Calculated properties

Task: estimate the ωB97X-D3(BJ) result for the transition state of the gas-phase addition Mo((CH3)3CN)2(N(CH3)2)2 + H2O → Mo((CH3)3CNH)((CH3)3CN)(N(CH3)2)2(OH) (on the S = 0 spin surface).
Answer: H-O distance (breaking bond) 1.26 angstrom, order of the breaking hydrogen-oxygen bond from Mayer analysis 0.49, bond-forming Mo···O distance 2.40 angstrom, forming-bond Mo-O Mayer BO 0.50, bond-forming H···N distance 1.24 angstrom and forming-bond H-N Mayer BO 0.43

Task: estimate the ωB97X-D3(BJ) result for the transition state of the gas-phase reaction MoCp2 + HOSiH2OSiH2OH → MoH(OSiH2OSiH2OH)Cp2 (triplet path; second reactant: a molecular model of a pair of neighbouring silanols; surface modeled: silica).
Answer: H-O distance (breaking bond) 1.62 angstrom, order of the breaking hydrogen-oxygen bond from Mayer analysis 0.12, bond-forming Mo···H distance 1.70 angstrom, forming-bond Mo-H Mayer BO 0.68, bond-forming Mo···O distance 2.93 angstrom and forming-bond Mo-O Mayer BO 0.15

Task: estimate the ωB97X-D3(BJ) result for an intermediate of the gas-phase silylation Pt(acac)2 + SiH4 → Pt(SiH3)(acac) + Hacac (singlet, whose only reacting bonds are the old Pt-O and the new Pt-Si; Hacac: acetylacetone (enol), acac: acetylacetonate).
Answer: r(H–O) for the bond made in the reaction 2.48 angstrom and H-O Mayer bond order (bond formed by the reaction) 0.00

Task: estimate the ωB97X-D3(BJ) result for the product complex of the gas-phase reaction Hf(CH3O)3Cp + C6H5OH → Hf(OC6H5)(CH3O)2Cp + CH3OH (singlet; second reactant: a molecular model of a phenolic hydroxyl; surface modeled: an oxidised carbon mask, or a resist).
Answer: r(H–O) for the bond made in the reaction 0.97 angstrom and H-O Mayer bond order (bond formed by the reaction) 0.94

Task: estimate the ωB97X-D3(BJ) result for the gas-phase reaction RuO4 + SiH3OH → RuO3(OSiH3)(OH) (second reactant: a molecular model of a lone silanol, in its smallest model; surface modeled: silica) (remark: a species has a lower, rearranged form).
Answer: H–O distance in the product (broken bond) 3.24 angstrom, Mayer bond index for the cleaved H-O bond in the product 0.00, newly formed Ru–O bond distance in the product 1.89 angstrom, Mayer bond order of the product's new ruthenium–oxygen bond 0.89, newly formed H–O bond distance in the product 0.97 angstrom and Mayer bond order of the product's new hydrogen–oxygen bond 0.94

Task: estimate the ωB97X-D3(BJ) result for the gas-phase reaction CH3CH2OH + SiF(OSiH3)3 → HF + Si(OSiH3)3(OCH2CH3) (second reactant: a molecular model of a fluoride; surface modeled: silica).
Answer: bond length r(H–O) (reactant 1, reacting bond) 0.96 angstrom, H–O Mayer bond order in the first reactant (reacting bond) 0.98, length of the reacting Si–F bond in the second reactant 1.58 angstrom, Mayer's bond order for the reacting silicon-fluorine bond in the second-listed reactant 1.22 and reaction-site Si charge in the second reactant from Hirshfeld population analysis 0.63 e

Q: What does ωB97X-D3(BJ) give for the transition state of the gas-phase reaction RuO4 + Si(OH)(OSiH3)3 → RuO3(OSi(OSiH3)3)(OH) (singlet path; second reactant: a molecular model of a lone silanol; surface modeled: silica)?
A: The H-O distance (breaking bond) is 1.33 angstrom, the order of the breaking hydrogen-oxygen bond from Mayer analysis is 0.29, the bond-forming Ru···O distance is 2.21 angstrom, the forming-bond Ru-O Mayer BO is 0.49, the bond-forming H···O distance is 1.11 angstrom and the forming-bond H-O Mayer BO is 0.64.

Q: What does ωB97X-D3(BJ) give for the transition state of the gas-phase reaction MoO2Br2 + Si(OOH)(OSiH3)3 → MoO(OOSi(OSiH3)3)(OH)Br2 (singlet path; second reactant: a molecular model of a hydroperoxide; surface modeled: silica) (remark: another of the model's groups binds in the highest saddle, which may lie too low)?
A: The H-O distance (breaking bond) is 1.27 angstrom, the order of the breaking hydrogen-oxygen bond from Mayer analysis is 0.41, the bond-forming Mo···O distance is 2.29 angstrom, the forming-bond Mo-O Mayer BO is 0.43, the bond-forming H···O distance is 1.17 angstrom and the forming-bond H-O Mayer BO is 0.53.

Task: estimate the ωB97X-D3(BJ) result for the reactant complex of the gas-phase reaction Hf(CH3O)3Cp + SiF(OH)(OSiH3)2 → Hf(OSiF(OSiH3)2)(CH3O)2Cp + CH3OH (singlet; second reactant: a molecular model of a silanol beside a fluoride; surface modeled: silica).
Answer: r(H–O) for the bond made in the reaction 1.79 angstrom and H-O Mayer bond order (bond formed by the reaction) 0.07

Q: What does ωB97X-D3(BJ) give for MoO2I2 + CH3OH → MoO(CH3O)(OH)I2 (addition, gas phase)?
A: The H–O distance in the product (broken bond) is 4.15 angstrom, the Mayer bond index for the cleaved H-O bond in the product is 0.00, the newly formed Mo–O bond distance in the product is 1.83 angstrom, the Mayer bond order of the product's new molybdenum–oxygen bond is 1.10, the newly formed H–O bond distance in the product is 0.96 angstrom and the Mayer bond order of the product's new hydrogen–oxygen bond is 0.94.

Q: What does ωB97X-D3(BJ) give for the transition state of the gas-phase reaction Si(CH3)3(OCH3) + Si(OH)2(OSiH3)2 → Si(CH3)3(OSi(OH)(OSiH3)2) + CH3OH (singlet path; second reactant: a molecular model of a geminal silanol; surface modeled: silica)?
A: The bond-forming H···O distance is 1.03 angstrom and the forming-bond H-O Mayer BO is 0.74.

Q: What does ωB97X-D3(BJ) give for the product complex of the gas-phase reaction Al(CH3CH(CH3)O)(CH3)2 + SiH3OH → Al(OSiH3)(CH3)2 + CH3CH(CH3)OH (singlet; second reactant: a molecular model of a lone silanol, in its smallest model; surface modeled: silica)?
A: The r(H–O) for the bond made in the reaction is 0.97 angstrom and the H-O Mayer bond order (bond formed by the reaction) is 0.91.

Task: estimate the ωB97X-D3(BJ) result for the reactant complex of the gas-phase reaction CH3C(O)OH + Si(OH)3(Si(OH)3) → SiH(OH)3 + Si(OH)3(OC(O)(CH3)) (singlet; second reactant: a molecular model of an oxygen vacancy, which is an Si-Si bond; surface modeled: silica).
Answer: H-O bond length (bond that breaks during the reaction) 0.99 angstrom, Mayer bond order of the H–O bond broken in the reaction 0.91, length of the Si-Si bond cleaved in the reaction 2.33 angstrom, Si–Si Mayer bond order (breaking bond) 0.88, r(H–Si) for the bond made in the reaction 2.88 angstrom and H-Si Mayer bond order (bond formed by the reaction) 0.00

Q: What does ωB97X-D3(BJ) give for the gas-phase reaction HCl + Si(OCH3)(OSiH3)3 → Si(OH)(OSiH3)3 + CH3Cl (second reactant: a molecular model of a methoxy group; surface modeled: silica)?
A: The new H–O bond length in the first product is 0.96 angstrom, the MBO of the newly formed H–O bond in product 1 is 0.93, the C-Cl distance (new bond, second product) is 1.77 angstrom, the Mayer bond order (MBO) of the newly formed C–Cl bond in the second product is 0.97 and the Hirshfeld atomic charge of C in the second reaction product is -0.08 e.

Q: What does ωB97X-D3(BJ) give for the gas-phase reaction MoOCl4 + C6H5OH → Mo(OC6H5)(OH)Cl4 (second reactant: a molecular model of a phenolic hydroxyl; surface modeled: an oxidised carbon mask, or a resist)?
A: The H–O distance in the product (broken bond) is 3.40 angstrom, the Mayer bond index for the cleaved H-O bond in the product is 0.00, the newly formed Mo–O bond distance in the product is 1.81 angstrom, the Mayer bond order of the product's new molybdenum–oxygen bond is 1.07, the newly formed H–O bond distance in the product is 0.97 angstrom and the Mayer bond order of the product's new hydrogen–oxygen bond is 0.92.

Q: What does ωB97X-D3(BJ) give for the gas-phase reaction HF + Si(OCH3)(OSiH3)3 → Si(OH)(OSiH3)3 + CH3F (second reactant: a molecular model of a methoxy group; surface modeled: silica)?
A: The new H–O bond length in the first product is 0.96 angstrom, the MBO of the newly formed H–O bond in product 1 is 0.93, the C-F distance (new bond, second product) is 1.39 angstrom, the Mayer bond order (MBO) of the newly formed C–F bond in the second product is 0.86 and the Hirshfeld atomic charge of C in the second reaction product is -0.01 e.